Computed values

Formula & Symmetry & Case & Theory & Result \\
\hline
CoCuIn2 & P6/mmm & Cd substituting for In (next to 6 Cu), 1 in 18 & r2SCAN+rVV10 & density of states N(E) averaged over approximately EF ± 0.4 eV 0.354 states/eV per atom; spin polarisation in the vicinity of the Fermi level -27.29 %; maximum site-projected spin moment 1.644 Bohr magnetons \\
Mg2SiGePAs3 & P1 & - & HSE06 & ΔE_mix vs. C2 Mg2Si2PAs3 and C2 Mg2Ge2PAs3 -0.219 meV per atom \\